First-principles data

Calculations on the gas-phase dissociative ionization e⁻ + SbClBr → SbCl + Br⁺ + 2 e⁻ with PBE0-D3(BJ)//ωB97X-D3(BJ) (remark: not checked against measurements) yield a reaction threshold energy from thermochemistry at 0 K of 14.50 eV.